Formula	Symmetry	Method	Result
orthorhombic Ta₂Mo	#63	r²SCAN	absorptive part of the interband relative permittivity at 3 eV 19; absorptive part of the interband relative permittivity at 5 eV 17
orthorhombic Y₂Pd₄Ga₃	#64	r²SCAN	absorptive part of the interband relative permittivity at 3 eV 11; absorptive part of the interband relative permittivity at 5 eV 7.1
tetragonal MgPd₃Au₁₂	#123	r²SCAN	absorptive part of the interband relative permittivity at 3 eV 9.1; absorptive part of the interband relative permittivity at 5 eV 5.1
orthorhombic LaPt₂Au₁₀	#69	r²SCAN	absorptive part of the interband relative permittivity at 0.5 eV 49; absorptive part of the interband relative permittivity at 0.75 eV 47; absorptive part of the interband relative permittivity at 1 eV 36; absorptive part of the interband relative permittivity at 1.25 eV 29; absorptive part of the interband relative permittivity at 1.5 eV 22; absorptive part of the interband relative permittivity at 2 eV 19
CaCo2RhSi2	Imma	r²SCAN	absorptive part of the interband relative permittivity at 3 eV 9.6; absorptive part of the interband relative permittivity at 5 eV 7.5
rhombohedral Ca₃Pt₇Si₂	#166	r²SCAN	absorptive part of the interband relative permittivity at 0.5 eV 61; absorptive part of the interband relative permittivity at 0.75 eV 50; absorptive part of the interband relative permittivity at 1 eV 46; absorptive part of the interband relative permittivity at 1.25 eV 33; absorptive part of the interband relative permittivity at 1.5 eV 23; absorptive part of the interband relative permittivity at 2 eV 13
Sc3Zn2Al	Cmmm	r²SCAN	absorptive part of the interband relative permittivity at 3 eV 13; absorptive part of the interband relative permittivity at 5 eV 6.8
orthorhombic HoZn₂	#74	r²SCAN	absorptive part of the interband relative permittivity at 3 eV 8.1; absorptive part of the interband relative permittivity at 5 eV 8.7
Sc4Ru2CuIn	R-3m	r²SCAN	absorptive part of the interband relative permittivity at 0.5 eV 50; absorptive part of the interband relative permittivity at 0.75 eV 48; absorptive part of the interband relative permittivity at 1 eV 31; absorptive part of the interband relative permittivity at 1.25 eV 18; absorptive part of the interband relative permittivity at 1.5 eV 13; absorptive part of the interband relative permittivity at 2 eV 13
Zr2Ni2Zn3	C2/m	r²SCAN	absorptive part of the interband relative permittivity at 3 eV 14; absorptive part of the interband relative permittivity at 5 eV 8.3
Ta2WGa2	P4/mbm	r²SCAN	absorptive part of the interband relative permittivity at 3 eV 17; absorptive part of the interband relative permittivity at 5 eV 10
cubic Mg₂Ni₆N	#225	r²SCAN	absorptive part of the interband relative permittivity at 3 eV 12; absorptive part of the interband relative permittivity at 5 eV 6.8